First-principles data

PW6B95-D3(BJ)//ωB97X-D3(BJ) predicts that the gas-phase ligand exchange HfH2F2 + SiH4 → HfH3F + SiH3F (remark: not checked against measurements) has a heat of reaction ΔH at 298 K of 120.0 kJ mol⁻¹.

PBE0-D3(BJ)//ωB97X-D3(BJ) predicts that the gas-phase protolysis Nb(OH)3F2 + H2O → Nb(OH)4F + HF (remark: the same calculation in ωB97M-V missed its lab check on transition metals' reaction enthalpies) has a heat of reaction ΔH at 298 K of 36.1 kJ mol⁻¹.

ωB97M-V//ωB97X-D3(BJ) gives the gas-phase abstraction SiH(N(CH3)2)3 + NH2 → Si(N(CH3)2)3 + NH3 a heat of reaction ΔH at 298 K of -46.1 kJ mol⁻¹, a reaction free energy ΔG at 100 °C and 1 bar of -52.6 kJ mol⁻¹, a reaction free energy ΔG at 200 °C and 1 bar of -54.0 kJ mol⁻¹, a reaction free energy ΔG at 300 °C and 1 bar of -55.2 kJ mol⁻¹ and a reaction free energy ΔG at 400 °C and 1 bar of -56.2 kJ mol⁻¹.

ωB97M-V//ωB97X-D3(BJ) predicts that the gas-phase protolysis IrF6 + CH3SH → Ir(CH3S)F5 + HF (remark: this method missed its lab check on transition metals' reaction enthalpies; spin-contaminated; a ground state's spin is unsure; strong spin-orbit coupling is left out) has a heat of reaction ΔH at 298 K of -126.5 kJ mol⁻¹, a reaction free energy ΔG at 100 °C and 1 bar of -127.2 kJ mol⁻¹, a reaction free energy ΔG at 200 °C and 1 bar of -127.3 kJ mol⁻¹, a reaction free energy ΔG at 300 °C and 1 bar of -127.6 kJ mol⁻¹ and a reaction free energy ΔG at 400 °C and 1 bar of -127.9 kJ mol⁻¹.

PW6B95-D3(BJ)//ωB97X-D3(BJ) gives the gas-phase abstraction Al(N(CH3)2)3 + H → Al(CH3NCH2)(N(CH3)2)2 + H2 a heat of reaction ΔH at 298 K of -59.5 kJ mol⁻¹.

PBE0-D3(BJ)//ωB97X-D3(BJ) gives the gas-phase abstraction Co(EtCp)2 + CH3 → Co(cyclo[C(CHCH3)CHCHCHCH])(EtCp) + CH4 (remark: the same calculation in ωB97M-V missed its lab check on transition metals' reaction enthalpies) a heat of reaction ΔH at 298 K of -85.1 kJ mol⁻¹.

CCSD(T)//ωB97X-D3(BJ) predicts that the ligand redistribution Ga(CH3)3(g) + SiCl(CH3)3(g) → Ga(CH3)2Cl(g) + Si(CH3)4(g) (remark: not checked against measurements) has a heat of reaction ΔH at 298 K of -36.1 kJ mol⁻¹.

r²SCAN-D4//ωB97X-D3(BJ) gives the gas-phase conversion of RhF6 to Rh(OOH)F5 via protonolysis by H2O2 with release of HF (remark: the same calculation in ωB97M-V missed its lab check on transition metals' reaction enthalpies; spin-contaminated; a ground state's spin is unsure; a species has a lower, rearranged form) a heat of reaction ΔH at 298 K of -89.0 kJ mol⁻¹.

PBE0-D3(BJ)//ωB97X-D3(BJ) gives the gas-phase protolysis TiCpCl3 + HI → TiCpCl2I + HCl (remark: the same calculation in ωB97M-V missed its lab check on transition metals' reaction enthalpies) a heat of reaction ΔH at 298 K of 3.7 kJ mol⁻¹.

ωB97M-V//ωB97X-D3(BJ) gives the gas-phase conversion of MoClF5 to MoCl2F4 via protonolysis by HCl with release of HF (remark: this method missed its lab check on transition metals' reaction enthalpies) a heat of reaction ΔH at 298 K of 34.2 kJ mol⁻¹, a reaction free energy ΔG at 100 °C and 1 bar of 33.2 kJ mol⁻¹, a reaction free energy ΔG at 200 °C and 1 bar of 32.9 kJ mol⁻¹, a reaction free energy ΔG at 300 °C and 1 bar of 32.6 kJ mol⁻¹ and a reaction free energy ΔG at 400 °C and 1 bar of 32.4 kJ mol⁻¹.

CCSD(T)//ωB97X-D3(BJ) gives the ligand redistribution AlH2(CH3)(g) + BH3(g) → AlH3(g) + BH2CH3(g) (remark: not checked against measurements) a heat of reaction ΔH at 298 K of -9.1 kJ mol⁻¹.

CCSD(T)//ωB97X-D3(BJ) gives the gas-phase conversion of Ta(OH)2F3 to Ta(OH)3F2 via protonolysis by H2O with release of HF (remark: the same calculation in ωB97M-V missed its lab check on transition metals' reaction enthalpies) a heat of reaction ΔH at 298 K of 34.4 kJ mol⁻¹.

PBE0-D3(BJ)//ωB97X-D3(BJ) gives the ligand redistribution Rh(C2H5)Cl2(g) + Zn(C2H5)2(g) → Rh(C2H5)2Cl(g) + Zn(C2H5)Cl(g) (remark: not checked against measurements; a ground state's spin is unsure) a heat of reaction ΔH at 298 K of -140.6 kJ mol⁻¹.

PW6B95-D3(BJ)//ωB97X-D3(BJ) gives the gas-phase ligand exchange CpMo(CO)2(allyl) + GeH4 → CpMo(CO)2H + GeH3CH2CHCH2 (remark: not checked against measurements) a heat of reaction ΔH at 298 K of 162.2 kJ mol⁻¹.

CCSD(T)//ωB97X-D3(BJ) predicts that the gas-phase conversion of RuF5 to Ru(SiCl3)F4 via silylation by SiHCl3 with release of HF (remark: not checked against measurements; a species has a lower, rearranged form) has a heat of reaction ΔH at 298 K of -166.4 kJ mol⁻¹.

ωB97M-V//ωB97X-D3(BJ) gives the gas-phase oxidative addition RhH(CO)3 + HBr → RhH2Br(CO)3 (remark: this method missed its lab check on transition metals' reaction enthalpies) a heat of reaction ΔH at 298 K of -64.0 kJ mol⁻¹, a reaction free energy ΔG at 100 °C and 1 bar of -7.7 kJ mol⁻¹, a reaction free energy ΔG at 200 °C and 1 bar of 8.0 kJ mol⁻¹, a reaction free energy ΔG at 300 °C and 1 bar of 23.7 kJ mol⁻¹ and a reaction free energy ΔG at 400 °C and 1 bar of 39.4 kJ mol⁻¹.

ωB97M-V//ωB97X-D3(BJ) (ωB97X-V for some structures) predicts that the gas-phase protolysis Ru(Me-amd)2(CO)2 + HCl → Ru(Me-amd)Cl(CO)2 + HMe-amd (HMe-amd: N,N'-dimethylacetamidine, Me-amd: N,N'-dimethylacetamidinate) (remark: this method missed its lab check on transition metals' reaction enthalpies) has a heat of reaction ΔH at 298 K of 28.3 kJ mol⁻¹, a reaction free energy ΔG at 100 °C and 1 bar of 6.8 kJ mol⁻¹, a reaction free energy ΔG at 200 °C and 1 bar of -0.4 kJ mol⁻¹, a reaction free energy ΔG at 300 °C and 1 bar of -7.7 kJ mol⁻¹ and a reaction free energy ΔG at 400 °C and 1 bar of -15.2 kJ mol⁻¹.

r²SCAN-D4//ωB97X-D3(BJ) predicts that the ligand redistribution MoH(O)2Br(g) + SiH4(g) → MoH2(O)2(g) + SiH3Br(g) (remark: not checked against measurements) has a heat of reaction ΔH at 298 K of 78.2 kJ mol⁻¹.

PBE0-D3(BJ)//ωB97X-D3(BJ) predicts that the gas-phase protolytic release of cyclopentadiene from CpRu(CO)2Et by CH3SH, leaving Ru(C2H5)(CH3S)(CO)2 (remark: the same calculation in ωB97M-V missed its lab check on transition metals' reaction enthalpies) has a heat of reaction ΔH at 298 K of 121.9 kJ mol⁻¹.

PW6B95-D3(BJ)//ωB97X-D3(BJ) predicts that the vapor-phase exchange reaction [Nb(N(CH3)2)5] + Si2H6 → [NbH(N(CH3)2)4] + CH3N(CH3)SiH2SiH3 (remark: not checked against measurements) has a heat of reaction ΔH at 298 K of 26.3 kJ mol⁻¹.

PW6B95-D3(BJ)//ωB97X-D3(BJ) predicts that the protolytic ligand substitution of AlH(CH3)2(g) with CH3CH(CH3)OH(g) that produces Al(CH3CH(CH3)O)(CH3)2(g) and releases H2(g) has a heat of reaction ΔH at 298 K of -133.4 kJ mol⁻¹.

PBE0-D3(BJ)//ωB97X-D3(BJ) predicts that the gas-phase oxidative addition of HI to Pt(CH3)2(CO)2 to form PtH(CH3)2I(CO)2 (remark: the same calculation in ωB97M-V missed its lab check on transition metals' reaction enthalpies; the path may end in a higher isomer of the product) has a heat of reaction ΔH at 298 K of -18.1 kJ mol⁻¹.

PW6B95-D3(BJ)//ωB97X-D3(BJ) predicts that the gas-phase abstraction Ni(Me-amd)2 + CH3 → Ni(CH3NC(CH3)NCH2)(Me-amd) + CH4 (Me-amd: N,N'-dimethylacetamidinate) (remark: the same calculation in ωB97M-V missed its lab check on transition metals' reaction enthalpies; spin-contaminated) has a heat of reaction ΔH at 298 K of -102.2 kJ mol⁻¹.

PBE0-D3(BJ)//ωB97X-D3(BJ) gives the gas-phase protolysis Si(CH3)4 + CH3CH2OH → Si(CH3)3(OCH2CH3) + CH4 a heat of reaction ΔH at 298 K of -102.3 kJ mol⁻¹.

ωB97M-V//ωB97X-D3(BJ) predicts that the gas-phase reaction of the rhodium amidinate complex Rh(Me-amd)(CO)2 with atomic bromine to form Rh(CH3NC(CH3)NCH2)(CO)2 and HBr (Me-amd: N,N'-dimethylacetamidinate) (remark: this method missed its lab check on transition metals' reaction enthalpies) has a heat of reaction ΔH at 298 K of -1.2 kJ mol⁻¹, a reaction free energy ΔG at 100 °C and 1 bar of -8.0 kJ mol⁻¹, a reaction free energy ΔG at 200 °C and 1 bar of -10.3 kJ mol⁻¹, a reaction free energy ΔG at 300 °C and 1 bar of -12.8 kJ mol⁻¹ and a reaction free energy ΔG at 400 °C and 1 bar of -15.4 kJ mol⁻¹.

PW6B95-D3(BJ)//ωB97X-D3(BJ) predicts that the bimolecular gas-phase abstraction step GeH3 + BCl3 → GeH3Cl + BCl2 has a heat of reaction ΔH at 298 K of 84.9 kJ mol⁻¹.

CCSD(T)//ωB97X-D3(BJ) predicts that the gas-phase oxidative addition of Cl2 to Rh(CH2CHCH2)(CO)2 to form Rh(CH2CHCH2)Cl2(CO)2 (remark: the same calculation in ωB97M-V missed its lab check on transition metals' reaction enthalpies) has a heat of reaction ΔH at 298 K of -212.0 kJ mol⁻¹.

PBE0-D3(BJ)//ωB97X-D3(BJ) predicts that the gas-phase abstraction Ru(EtCp)(dmpd) + F → Ru(cyclo[C(CH2CH2)CHCHCHCH])(dmpd) + HF (dmpd: 2,4-dimethylpentadienyl) (remark: the same calculation in ωB97M-V missed its lab check on transition metals' reaction enthalpies) has a heat of reaction ΔH at 298 K of -87.4 kJ mol⁻¹.

CCSD(T)//ωB97X-D3(BJ) gives the gas-phase conversion of MoO2Br2 to MoO2(CH3S)Br via protonolysis by CH3SH with release of HBr (remark: the same calculation in ωB97M-V missed its lab check on transition metals' reaction enthalpies) a heat of reaction ΔH at 298 K of 23.9 kJ mol⁻¹.

r²SCAN-D4//ωB97X-D3(BJ) predicts that the gas-phase oxidative addition CuI + CH3CH2I → Cu(C2H5)I2 (remark: the same calculation in ωB97M-V missed its lab check on transition metals' reaction enthalpies; a species has a lower, rearranged form; the path may end in a higher isomer of the product; a species is a high-lying triplet, not what would really form) has a heat of reaction ΔH at 298 K of -18.2 kJ mol⁻¹.

ωB97M-V//ωB97X-D3(BJ) gives the gas-phase abstraction Ti(N(CH3)2)2Cl2 + O → Ti(CH3NCH2)(N(CH3)2)Cl2 + OH (remark: this method missed its lab check on transition metals' reaction enthalpies) a heat of reaction ΔH at 298 K of -123.7 kJ mol⁻¹, a reaction free energy ΔG at 100 °C and 1 bar of -135.0 kJ mol⁻¹, a reaction free energy ΔG at 200 °C and 1 bar of -137.7 kJ mol⁻¹, a reaction free energy ΔG at 300 °C and 1 bar of -140.2 kJ mol⁻¹ and a reaction free energy ΔG at 400 °C and 1 bar of -142.7 kJ mol⁻¹.

ωB97M-V//ωB97X-D3(BJ) predicts that the gas-phase conversion of WCl6 to W(PH2)Cl5 via protonolysis by PH3 with release of HCl (remark: this method missed its lab check on transition metals' reaction enthalpies) has a heat of reaction ΔH at 298 K of 50.7 kJ mol⁻¹, a reaction free energy ΔG at 100 °C and 1 bar of 45.0 kJ mol⁻¹, a reaction free energy ΔG at 200 °C and 1 bar of 43.2 kJ mol⁻¹, a reaction free energy ΔG at 300 °C and 1 bar of 41.1 kJ mol⁻¹ and a reaction free energy ΔG at 400 °C and 1 bar of 39.0 kJ mol⁻¹.